Simulation summary

formula  symmetry  case  theory  electron affinity χ [eV]
In₂AlAs₃  C222₁, #20  (110) facet, thickness t = 11.3 Å  WC  3.7